Relaxed structures from a DFT study of interstitial Be at the Sb core of the 30° Shockley partial in GaSb (F-43m)

They can include metastable forms and reference structures, such as a clean host or a free molecule. Learned potentials proposed many of the starting structures, and made any amorphous part.

The defect in the dipole's cell (BeGa288Sb288), relaxed in r2SCAN:
577
Lattice="23.1983 -21.2788 1.0439 21.9976 21.2788 -0.9209 0 0 17.3492" pbc="T T T"
Sb 13.517 10.177 -0.388
Ga 31.079 11.079 -0.308
Sb 18.601 6.632 -0.197
Sb 26.133 6.627 -0.163
Ga 21.113 7.509 -0.161
Ga 28.627 7.51 -0.22
Sb 21.088 10.166 -0.175
Sb 28.596 10.164 -0.224
Ga 23.595 11.048 -0.169
Ga 16.043 11.052 -0.249
Sb 16.071 13.716 -0.219
Ga 26.102 14.594 -0.16
Sb 23.711 3.086 -0.079
Ga 18.665 3.977 -0.124
Ga 26.204 3.974 -0.106
Sb 23.6 13.706 -0.13
Ga 18.594 14.594 -0.143
Sb 18.659 17.252 -0.055
Sb 26.137 17.251 -0.084
Ga 23.835 0.434 0.047
Ga 21.181 18.153 -0.027
Sb 13.886 -0.48 0.125
Ga 16.381 0.448 0.11
Ga 14.032 -3.144 0.288
Ga 29.066 -3.096 0.263
Sb 31.693 -7.503 0.432
Sb 34.228 -3.878 0.433
Ga 34.211 -6.564 0.534
Sb 11.567 -4.088 0.487
Sb 9.07 -7.562 0.649
Ga 11.581 -6.743 0.55
Ga 6.633 -3.127 0.767
Ga 36.774 -3.038 0.929
Sb 6.745 -0.456 0.931
Be 10.955 -1.03 1.137
Ga 4.289 0.466 1.05
Sb 44.59 -0.459 1.179
Ga 42.116 0.446 1.246
Sb 4.572 3.118 1.306
Sb 36.934 -0.392 1.408
Ga 7.117 3.997 1.367
Sb 7.179 6.656 1.472
Ga 37.317 4.054 1.622
Sb 37.355 6.692 1.657
Ga 9.717 7.499 1.684
Sb 12.33 3.046 1.825
Sb 34.832 3.22 1.826
Ga 32.361 7.565 1.799
Sb 32.342 10.205 1.828
Ga 12.256 11.097 1.752
Sb 14.803 6.625 1.866
Sb 29.888 6.635 1.937
Sb 17.309 10.171 1.934
Ga 14.855 3.961 1.955
Ga 29.948 3.98 2.005
Sb 22.377 6.626 2.015
Ga 17.324 7.51 1.957
Ga 24.879 7.507 2.006
Sb 24.846 10.162 1.996
Ga 27.345 11.044 1.955
Ga 19.826 11.05 1.99
Sb 19.841 13.709 2.029
Sb 27.338 13.698 1.994
Ga 22.352 14.597 2.047
Sb 32.52 -0.437 2.131
Sb 19.944 3.091 2.065
Sb 27.464 3.088 2.065
Ga 22.446 3.973 2.076
Sb 22.404 17.254 2.134
Ga 24.911 18.157 2.112
Sb 25.133 -0.454 2.209
Ga 20.109 0.443 2.229
Ga 27.625 0.434 2.166
Ga 22.765 -17.267 2.349
Sb 17.627 -0.455 2.284
Ga 12.659 0.454 2.343
Sb 20.262 -18.168 2.382
Sb 22.833 -14.612 2.429
Ga 25.343 -13.724 2.439
Ga 22.832 -6.641 2.438
Sb 22.772 -3.987 2.367
Ga 17.754 -3.108 2.388
Ga 25.274 -3.106 2.372
Ga 17.849 -13.71 2.494
Sb 17.855 -11.06 2.518
Sb 25.369 -11.066 2.471
Ga 20.353 -10.177 2.472
Ga 27.884 -10.187 2.518
Sb 20.331 -7.524 2.454
Sb 27.878 -7.528 2.491
Ga 15.321 -6.662 2.529
Sb 15.269 -4.007 2.469
Sb 30.354 -3.98 2.476
Ga 32.863 -3.054 2.529
Ga 12.852 -10.225 2.649
Ga 30.394 -6.64 2.573
Sb 32.942 -11.099 2.682
Sb 12.844 -7.583 2.69
Sb 35.477 -7.502 2.739
Ga 10.325 -3.22 2.724
Ga 34.809 0.706 2.66
Ga 7.833 -6.699 2.844
Sb 7.834 -4.05 2.905
Ga 38.01 -6.654 2.982
Sb 38.065 -3.993 3.071
Ga 8.015 0.474 3.083
Ga 40.614 -3.128 3.167
Sb 3.057 -0.453 3.208
Ga 0.58 0.454 3.274
Sb 10.394 -0.619 3.444
Sb 40.887 -0.473 3.4
Ga 38.421 0.391 3.504
Sb 8.393 3.09 3.541
Sb 38.539 3.082 3.733
Ga 36.113 7.559 3.844
Ga 10.971 3.882 3.923
Sb 10.987 6.573 3.89
Sb 13.515 10.178 3.95
Ga 33.626 4.171 3.986
Sb 33.591 6.778 3.98
Ga 13.509 7.498 4.006
Ga 31.092 11.049 4.025
Sb 18.602 6.632 4.141
Ga 28.635 7.514 4.112
Sb 28.598 10.164 4.111
Ga 16.039 11.059 4.09
Sb 16.06 13.726 4.123
Sb 16.162 3.082 4.162
Sb 31.209 3.091 4.157
Ga 18.671 3.978 4.214
Ga 26.205 3.969 4.229
Sb 26.141 6.624 4.171
Ga 21.113 7.511 4.176
Sb 21.088 10.166 4.16
Ga 23.595 11.05 4.167
Sb 23.601 13.707 4.205
Ga 18.584 14.596 4.201
Ga 26.103 14.596 4.178
Ga 31.278 0.409 4.31
Sb 23.715 3.086 4.255
Sb 18.639 17.254 4.297
Sb 26.146 17.254 4.253
Ga 21.158 18.153 4.318
Sb 21.397 -0.45 4.392
Sb 28.809 -0.455 4.39
Ga 16.378 0.442 4.444
Ga 23.882 0.435 4.37
Sb 23.996 -18.161 4.511
Ga 26.517 -17.26 4.524
Ga 21.512 -3.102 4.525
Sb 13.902 -0.476 4.538
Ga 19.02 -17.273 4.57
Sb 19.084 -14.616 4.643
Sb 26.593 -14.603 4.611
Ga 21.583 -13.725 4.606
Sb 21.601 -11.068 4.637
Ga 24.106 -10.183 4.636
Sb 24.091 -7.528 4.616
Ga 26.6 -6.65 4.644
Ga 19.081 -6.646 4.624
Sb 19.021 -3.994 4.555
Sb 26.545 -3.995 4.565
Ga 14.023 -3.136 4.645
Ga 29.051 -3.1 4.607
Ga 29.117 -13.725 4.678
Sb 29.155 -11.06 4.701
Ga 16.607 -10.184 4.697
Sb 16.588 -7.534 4.685
Sb 14.12 -11.087 4.79
Ga 31.682 -10.18 4.823
Sb 31.698 -7.502 4.768
Sb 34.246 -3.88 4.767
Ga 11.583 -6.733 4.879
Ga 34.219 -6.566 4.868
Sb 11.572 -4.091 4.873
Sb 9.082 -7.584 4.985
Ga 6.645 -3.115 5.117
Ga 36.815 -3.081 5.245
Ga 34.897 0.7 5.173
Sb 6.787 -0.445 5.262
Ga 4.318 0.466 5.382
Sb 44.513 -0.456 5.549
Ga 42.034 0.447 5.632
Sb 4.572 3.12 5.642
Sb 37.18 -0.462 5.691
Ga 7.117 3.994 5.707
Sb 7.18 6.654 5.81
Ga 37.344 4.057 5.917
Sb 37.366 6.693 5.989
Ga 9.717 7.5 6.02
Sb 34.874 3.198 6.075
Ga 12.254 11.099 6.089
Sb 12.319 3.018 6.17
Sb 14.799 6.614 6.202
Ga 32.354 7.571 6.185
Sb 32.342 10.205 6.188
Ga 14.845 3.945 6.288
Ga 29.939 3.982 6.304
Sb 22.38 6.626 6.35
Sb 29.881 6.637 6.277
Ga 17.32 7.505 6.293
Ga 24.881 7.504 6.338
Sb 17.307 10.166 6.268
Sb 24.843 10.157 6.331
Ga 19.825 11.044 6.326
Ga 27.341 11.033 6.292
Sb 27.328 13.683 6.33
Sb 32.746 -0.378 6.412
Sb 19.955 3.092 6.401
Sb 27.457 3.087 6.406
Ga 22.453 3.974 6.414
Sb 19.842 13.702 6.362
Ga 22.352 14.592 6.381
Ga 24.905 18.155 6.44
Ga 20.156 0.445 6.549
Ga 27.577 0.434 6.549
Sb 22.402 17.249 6.464
Sb 17.687 -0.458 6.583
Sb 25.101 -0.458 6.575
Sb 20.244 -18.166 6.726
Ga 22.752 -17.264 6.692
Sb 22.77 -3.99 6.709
Ga 17.773 -3.112 6.72
Ga 25.27 -3.109 6.713
Ga 12.591 0.407 6.714
Sb 22.825 -14.608 6.77
Ga 17.856 -13.708 6.826
Ga 25.336 -13.716 6.78
Sb 25.368 -11.059 6.81
Ga 20.354 -10.178 6.812
Sb 20.331 -7.525 6.797
Sb 27.886 -7.516 6.829
Ga 22.831 -6.643 6.78
Sb 15.294 -4.02 6.798
Sb 30.376 -3.957 6.807
Sb 17.857 -11.059 6.858
Ga 27.886 -10.177 6.858
Ga 15.333 -6.674 6.862
Ga 30.406 -6.622 6.907
Ga 32.891 -3.014 6.851
Sb 32.941 -11.099 7.019
Ga 12.862 -10.257 6.976
Sb 12.866 -7.627 6.989
Sb 35.472 -7.501 7.08
Ga 10.319 -3.278 7.099
Ga 7.821 -6.721 7.17
Ga 38.002 -6.65 7.333
Sb 7.821 -4.081 7.25
Sb 38.044 -3.986 7.438
Ga 40.587 -3.115 7.518
Sb 3.053 -0.454 7.518
Ga 7.931 0.475 7.495
Ga 0.592 0.46 7.584
Sb 10.297 -0.677 7.687
Sb 40.765 -0.451 7.796
Ga 38.279 0.485 7.943
Sb 8.39 3.087 7.884
Sb 38.507 3.145 8.089
Sb 10.984 6.578 8.227
Ga 36.116 7.543 8.186
Ga 10.975 3.89 8.257
Ga 33.641 4.005 8.298
Sb 33.626 6.66 8.306
Ga 13.509 7.5 8.339
Sb 13.516 10.178 8.284
Sb 28.594 10.155 8.449
Ga 16.042 11.052 8.425
Ga 31.077 11.065 8.362
Sb 16.174 3.086 8.491
Sb 31.174 3.118 8.484
Ga 18.676 3.983 8.546
Sb 18.607 6.637 8.476
Sb 26.132 6.624 8.511
Ga 21.118 7.512 8.511
Ga 28.626 7.503 8.453
Sb 21.087 10.167 8.499
Ga 23.594 11.047 8.504
Sb 16.069 13.716 8.456
Sb 23.594 13.703 8.543
Ga 18.591 14.594 8.532
Ga 26.094 14.589 8.511
Ga 31.403 0.475 8.556
Sb 23.713 3.085 8.596
Ga 26.205 3.972 8.569
Sb 26.121 17.244 8.588
Sb 18.652 17.251 8.621
Sb 28.91 -0.447 8.691
Ga 16.47 0.45 8.734
Ga 23.848 0.433 8.729
Ga 21.172 18.152 8.651
Sb 23.999 -18.158 8.844
Sb 14.027 -0.486 8.791
Sb 21.366 -0.452 8.752
Ga 19.015 -17.268 8.917
Ga 26.518 -17.255 8.859
Sb 26.593 -14.6 8.946
Ga 21.579 -13.722 8.949
Sb 19.018 -3.995 8.9
Sb 26.554 -3.985 8.902
Ga 21.508 -3.104 8.867
Ga 29.065 -3.096 8.938
Sb 19.077 -14.61 8.986
Ga 29.119 -13.728 9.016
Sb 21.602 -11.065 8.978
Sb 29.155 -11.062 9.039
Ga 16.6 -10.194 9.038
Ga 24.108 -10.18 8.977
Sb 16.58 -7.542 9.029
Sb 24.096 -7.523 8.956
Ga 19.073 -6.648 8.967
Ga 26.607 -6.642 8.981
Ga 14.041 -3.148 8.965
Sb 14.109 -11.093 9.14
Sb 31.692 -7.501 9.106
Sb 34.227 -3.877 9.108
Ga 31.68 -10.179 9.159
Ga 11.613 -6.834 9.178
Ga 34.211 -6.563 9.209
Sb 11.631 -4.221 9.154
Sb 9.08 -7.582 9.314
Ga 6.61 -3.13 9.441
Ga 36.774 -3.037 9.604
Sb 6.651 -0.453 9.61
Ga 4.213 0.482 9.728
Sb 44.57 -0.46 9.871
Ga 42.102 0.447 9.93
Sb 4.563 3.124 9.98
Ga 7.121 3.986 10.049
Sb 36.937 -0.391 10.084
Sb 7.178 6.649 10.151
Ga 37.317 4.055 10.305
Sb 37.354 6.693 10.346
Ga 9.715 7.502 10.357
Ga 12.256 11.097 10.425
Sb 12.361 3.046 10.488
Sb 34.831 3.22 10.503
Sb 14.813 6.635 10.534
Ga 32.361 7.562 10.473
Sb 32.343 10.2 10.501
Sb 10.365 -0.679 10.636
Ga 14.868 3.976 10.616
Sb 29.887 6.633 10.613
Ga 17.331 7.517 10.629
Sb 17.312 10.176 10.608
Ga 27.342 11.037 10.626
Sb 19.946 3.092 10.739
Sb 27.463 3.087 10.742
Ga 29.948 3.978 10.681
Sb 22.376 6.626 10.689
Ga 24.878 7.505 10.681
Sb 24.844 10.158 10.669
Ga 19.828 11.053 10.664
Sb 19.841 13.711 10.704
Sb 27.333 13.688 10.66
Ga 22.352 14.596 10.722
Sb 32.521 -0.436 10.807
Ga 27.623 0.434 10.847
Ga 22.447 3.973 10.751
Sb 22.4 17.253 10.809
Ga 24.905 18.153 10.783
Sb 25.131 -0.454 10.895
Ga 12.733 0.434 10.887
Ga 20.114 0.444 10.911
Ga 22.758 -17.264 11.028
Sb 22.773 -3.987 11.048
Sb 17.635 -0.452 10.953
Sb 20.256 -18.167 11.06
Sb 22.829 -14.609 11.107
Ga 25.339 -13.721 11.119
Sb 25.367 -11.064 11.149
Sb 20.331 -7.524 11.137
Ga 22.832 -6.641 11.117
Sb 15.285 -4.016 11.137
Ga 17.763 -3.106 11.062
Ga 25.275 -3.105 11.051
Ga 17.848 -13.709 11.173
Sb 17.854 -11.06 11.2
Ga 20.352 -10.177 11.151
Ga 27.882 -10.184 11.195
Sb 27.877 -7.525 11.168
Ga 15.322 -6.669 11.203
Ga 30.393 -6.639 11.249
Sb 30.353 -3.979 11.151
Ga 10.335 -3.266 11.248
Ga 32.863 -3.053 11.204
Ga 12.856 -10.239 11.331
Ga 34.811 0.707 11.336
Sb 32.941 -11.097 11.355
Sb 12.849 -7.602 11.358
Sb 35.477 -7.502 11.413
Ga 7.827 -6.713 11.499
Sb 7.841 -4.07 11.555
Ga 38.01 -6.655 11.658
Sb 38.064 -3.993 11.747
Ga 8.117 0.444 11.666
Ga 40.613 -3.129 11.845
Sb 3.044 -0.458 11.897
Ga 0.572 0.456 11.962
Sb 40.884 -0.475 12.086
Ga 38.419 0.39 12.187
Sb 8.434 3.063 12.2
Sb 38.538 3.08 12.413
Ga 36.108 7.573 12.532
Ga 10.997 3.894 12.575
Sb 10.994 6.581 12.557
Sb 13.519 10.181 12.623
Ga 33.626 4.174 12.663
Sb 33.589 6.782 12.657
Ga 13.516 7.503 12.675
Ga 31.093 11.052 12.695
Sb 16.156 3.091 12.829
Sb 31.21 3.093 12.833
Sb 18.601 6.632 12.814
Sb 26.14 6.624 12.846
Ga 21.113 7.51 12.85
Ga 28.634 7.516 12.787
Sb 21.089 10.166 12.835
Sb 28.598 10.166 12.784
Ga 23.596 11.05 12.842
Ga 16.042 11.062 12.765
Sb 16.062 13.728 12.798
Ga 26.108 14.595 12.846
Sb 23.711 3.087 12.932
Ga 18.668 3.977 12.886
Ga 26.203 3.969 12.905
Sb 23.605 13.707 12.878
Ga 18.587 14.597 12.877
Sb 26.153 17.254 12.918
Ga 31.28 0.411 12.986
Sb 18.643 17.255 12.973
Ga 21.163 18.152 12.996
Sb 13.843 -0.48 13.135
Sb 28.811 -0.455 13.067
Sb 21.376 -0.448 13.085
Ga 16.325 0.447 13.082
Ga 23.868 0.436 13.055
Sb 23.996 -18.16 13.186
Ga 19.019 -17.273 13.249
Ga 26.518 -17.26 13.201
Sb 19.017 -3.988 13.237
Sb 26.545 -3.994 13.242
Ga 21.508 -3.1 13.204
Sb 19.083 -14.616 13.321
Sb 26.594 -14.604 13.288
Ga 21.582 -13.725 13.285
Sb 21.6 -11.068 13.316
Ga 24.106 -10.183 13.314
Sb 24.091 -7.527 13.294
Ga 19.073 -6.641 13.305
Ga 26.601 -6.649 13.321
Ga 14.015 -3.131 13.289
Ga 29.052 -3.1 13.283
Ga 29.119 -13.726 13.354
Sb 29.156 -11.061 13.376
Ga 16.603 -10.18 13.378
Sb 16.58 -7.531 13.367
Sb 31.698 -7.503 13.442
Sb 34.246 -3.882 13.442
Sb 14.111 -11.068 13.488
Ga 31.682 -10.18 13.497
Ga 11.561 -6.685 13.503
Ga 34.219 -6.567 13.543
Sb 11.543 -4.032 13.46
Sb 9.076 -7.58 13.648
Ga 6.659 -3.135 13.766
Ga 34.896 0.701 13.849
Ga 36.815 -3.083 13.921
Sb 6.904 -0.469 13.882
Ga 4.409 0.453 14.012
Sb 44.519 -0.458 14.238
Ga 42.039 0.446 14.315
Sb 4.593 3.111 14.306
Sb 37.176 -0.465 14.369
Ga 7.138 3.975 14.365
Sb 7.191 6.641 14.476
Ga 37.343 4.058 14.594
Sb 37.365 6.695 14.667
Ga 9.723 7.498 14.691
Sb 12.328 3.046 14.83
Sb 34.873 3.199 14.751
Ga 12.256 11.097 14.764
Sb 14.804 6.625 14.876
Ga 32.355 7.581 14.86
Sb 17.311 10.171 14.943
Sb 32.338 10.22 14.865
Ga 14.85 3.961 14.958
Ga 29.94 3.987 14.98
Sb 22.375 6.624 15.026
Sb 29.882 6.643 14.952
Ga 17.324 7.51 14.967
Ga 24.877 7.502 15.014
Sb 24.842 10.156 15.006
Ga 19.829 11.048 15.001
Ga 27.341 11.033 14.966
Sb 19.849 13.706 15.037
Sb 27.328 13.684 15.003
Sb 32.747 -0.379 15.088
Sb 19.942 3.091 15.077
Sb 27.458 3.09 15.081
Ga 22.445 3.97 15.09
Ga 22.36 14.596 15.056
Sb 22.418 17.254 15.139
Ga 24.927 18.159 15.112
Ga 20.089 0.441 15.23
Ga 27.577 0.436 15.224
Sb 25.1 -0.457 15.25
Sb 17.593 -0.449 15.268
Ga 12.581 0.432 15.278
Sb 20.248 -18.167 15.402
Ga 22.756 -17.267 15.368
Sb 22.828 -14.61 15.446
Sb 22.768 -3.989 15.386
Ga 17.751 -3.101 15.393
Ga 25.269 -3.108 15.389
Ga 17.855 -13.705 15.503
Ga 25.339 -13.719 15.457
Sb 17.856 -11.056 15.535
Sb 25.371 -11.061 15.485
Ga 20.353 -10.176 15.488
Ga 27.887 -10.177 15.532
Sb 20.329 -7.523 15.473
Sb 27.888 -7.517 15.503
Ga 15.314 -6.66 15.536
Ga 22.83 -6.642 15.456
Sb 15.27 -4.007 15.459
Sb 30.377 -3.958 15.482
Ga 32.892 -3.015 15.526
Ga 30.408 -6.624 15.582
Sb 32.944 -11.101 15.693
Ga 12.839 -10.188 15.659
Sb 12.818 -7.535 15.67
Ga 10.297 -3.258 15.673
Sb 35.473 -7.502 15.755
Ga 7.821 -6.723 15.839
Sb 7.818 -4.085 15.913
Ga 38.003 -6.651 16.008
Sb 38.045 -3.988 16.114
Ga 8.01 0.464 16.146
Ga 40.589 -3.116 16.194
Sb 10.368 -0.684 16.204
Sb 3.128 -0.451 16.171
Ga 0.647 0.453 16.249
Sb 40.764 -0.453 16.472
Ga 38.278 0.483 16.618
Sb 8.395 3.084 16.556
Sb 38.51 3.141 16.761
Ga 10.969 3.889 16.921
Sb 10.987 6.577 16.902
Ga 36.11 7.56 16.854
Ga 33.641 4.008 16.972
Sb 33.625 6.666 16.98
Ga 13.51 7.499 17.016
Ga 31.405 0.477 17.229
Sb 16.153 3.086 17.172
Sb 31.175 3.12 17.158
Sb 21.347 -0.451 17.415
Sb 28.913 -0.447 17.363
Sb 24.012 -18.163 17.515
Ga 26.533 -17.267 17.527
Ga 21.498 -3.103 17.54
Ga 19.017 -17.269 17.591
Sb 26.601 -14.609 17.617
Ga 21.581 -13.724 17.622
Ga 24.11 -10.18 17.65
Sb 24.098 -7.524 17.628
Ga 19.065 -6.644 17.638
Sb 19.004 -3.99 17.569
Sb 26.556 -3.986 17.575
Sb 19.079 -14.611 17.659
Ga 29.126 -13.732 17.68
Sb 21.604 -11.066 17.651
Sb 29.158 -11.066 17.709
Ga 16.595 -10.186 17.712
Sb 16.57 -7.533 17.699
Ga 26.608 -6.643 17.655
Sb 14.099 -11.07 17.804
Ga 31.682 -10.181 17.833
